Simulation summary

hydroxylated monoclinic HfO2(-111), with 2.3 terminal OH and 2.3 bridging OH per nm², surface Hf atom (bonded to 6 O, and to O of the adsorbate; 1.8 Å below the adsorbate-free surface's top heavy atom) beside the adsorbed product of the step (O)2Hf(NEtMe)2* + H2O → (O)2Hf(NEtMe)(OH)* + HNEtMe (earlier: Hf(NEtMe)4 binds at O-H and loses NEtMe as HNEtMe, then the grafted group loses NEtMe as HNEtMe to another O-H), coverage 0.76 per nm² by HSE06 ΔSCF on r2SCAN+rVV10 geometries (remark: its lab check passed, but had no case like this; its calibration, in a metal, may not carry over; the product may have lower forms; less sure for a transition metal in a compound) → Hf 4f7/2 XPS peak position on a binding-energy scale zeroed at the adsorbate-free surface's vacuum level and calibrated with one measured line 21.43 eV